First-principles data

## La3In3Sc2O12 in R3
PBEsol results
In₃ScO₆–La₃ScO₆ mixing energy (R-3 endmembers as reference): 49.07 meV atom⁻¹